amorphous indium niobium oxide (In:Nb = 5:1 in atomic ratio) with interstitial hydrogen by DD-PBE0 (remark: a learned potential made the glass; not checked against measurements) → standard deviation over sites of the lowest single-hop barrier (charge +1, the proton moves to another O) 0.27 eV
F_i defect in amorphous In-Ga-Zn oxide, cation ratio In:Ga:Zn = 1:1:2 by HISS (remark: a learned potential made the glass; not checked against measurements; a lower hop is often missed; one hop doesn't show how mobile it is) → standard deviation over sites of the lowest single-hop barrier (charge -1, F moves to another place) 0.38 eV
chlorine substituting for oxygen in amorphous indium gallium oxide with In:Ga = 1:5 by HSE06 (remark: a learned potential made the glass; not checked against measurements; a lower hop is often missed; one hop doesn't show how mobile it is; the sites that gave a value needn't be typical) → standard deviation over sites of the lowest single-hop barrier (charge +1, Cl moves to another place) 0.65 eV
substitutional F at the O site in a-InGaZnO with In:Ga:Zn = 5:1:6 by r²SCAN (remark: a learned potential made the glass; not checked against measurements; a lower hop is often missed; one hop doesn't show how mobile it is) → standard deviation over sites of the lowest single-hop barrier (charge +1, F moves to another place) 0.54 eV
amorphous indium zinc oxide (In:Zn = 1:3 in atomic ratio) with interstitial oxygen by r²SCAN (remark: a learned potential made the glass; not checked against measurements; it may sooner change its charge at most sites; a lower hop is often missed) → standard deviation over sites of the lowest single-hop barrier (charge 0, the O-O bond passes to another pair of O) 0.26 eV
O vacancy in a-SnO2 by HSE06 (relaxed in HSE06) (remark: a learned potential made the glass; not checked against measurements) → standard deviation over sites of the lowest single-hop barrier (charge +2, the vacancy moves) 0.42 eV
amorphous indium antimony oxide (In:Sb = 5:1 in atomic ratio) with interstitial hydrogen by r²SCAN (remark: a learned potential made the glass; not checked against measurements; in r2SCAN it would probably ionise first at some sites) → standard deviation over sites of the lowest single-hop barrier (charge -1, H moves among the metals) 0.10 eV
O vacancy occupied by a single H atom in amorphous In-Ga-Sn-O (In:Ga:Sn = 4:1:1) by HSE06 (remark: a learned potential made the glass; not checked against measurements; in r2SCAN it would probably ionise first at some sites) → standard deviation over sites of the lowest single-hop barrier (charge +1, from H on metal to a hydroxyl) 0.26 eV, standard deviation over sites of the lowest single-hop barrier (charge +1, H moves among the metals) 0.50 eV
O_i defect in amorphous In-Ga-Zn oxide, cation ratio In:Ga:Zn = 4:2:3 by DD-PBE0 (remark: a learned potential made the glass; not checked against measurements; it may sooner change its charge at most sites; a lower hop is often missed) → standard deviation over sites of the lowest single-hop barrier (charge 0, the O-O bond passes to another pair of O) 0.23 eV
H_i defect in amorphous In-Si-Zn oxide, cation ratio In:Si:Zn = 3:1:2 by HSE06 (relaxed in HSE06) (remark: a learned potential made the glass; not checked against measurements; in r2SCAN it would probably ionise first at some sites; a larger cell would probably lower r2SCAN's barrier at some sites) → standard deviation over sites of the lowest single-hop barrier (charge -1, from H on metal to a hydroxyl) 0.36 eV
oxygen vacancy in amorphous In–Si–O (In:Si = 5:1) by r²SCAN (remark: a learned potential made the glass; not checked against measurements) → standard deviation over sites of the lowest single-hop barrier (charge +2, the vacancy moves) 0.42 eV
O vacancy in amorphous Al–Sn–Zn–O with a cation ratio Al:Sn:Zn of 1:2:4 by r²SCAN (remark: a learned potential made the glass; not checked against measurements) → standard deviation over sites of the lowest single-hop barrier (charge +2, the vacancy moves) 0.38 eV
interstitial Cl in amorphous In-Zn oxide (In:Zn = 1:5) by HSE06 (relaxed in HSE06) (remark: a learned potential made the glass; not checked against measurements; a lower hop is often missed; one hop doesn't show how mobile it is) → standard deviation over sites of the lowest single-hop barrier (charge -1, Cl moves to another place) 0.36 eV
O-site vacancy in an amorphous InGaZnO4 model cooled at 270 K/ps by HSE06 (relaxed in HSE06) (remark: a learned potential made the glass; not checked against measurements) → standard deviation over sites of the lowest single-hop barrier (charge +2, the vacancy moves) 0.27 eV
amorphous tin zinc oxide (Sn:Zn = 1:1 in atomic ratio) with interstitial hydrogen by HSE06 (remark: a learned potential made the glass; not checked against measurements) → standard deviation over sites of the lowest single-hop barrier (charge +1, the proton moves to another O) 0.23 eV
H_i defect in amorphous In-W-Zn oxide, cation ratio In:W:Zn = 3:1:2 by HISS (remark: a learned potential made the glass; not checked against measurements) → standard deviation over sites of the lowest single-hop barrier (charge +1, the proton moves to another O) 0.32 eV, standard deviation over sites of the lowest single-hop barrier (charge -1, from H on metal to a hydroxyl) 0.33 eV